First-principles data

compound, space group, case, method, result, measured
hafnium silicate, "P-421m, tetragonal", -, hybrid DFT (HSE06), computed VBM–CBM gap 4.8 eV, HfSiO4 (amorphous): band gap 6.0 eV
Al2Ti5, "C2/m, monoclinic", at p = 6 GPa, DFT (r2SCAN), lattice parameter a 9.217 Å; unit cell dimension b 3.820 Å; lattice parameter c 6.333 Å; ρ 4.397 g/cc; average distance from each atom to its closest neighbor 2.756 Å; shortest Al–neighbor distance in the first coordination shell 2.766 Å, -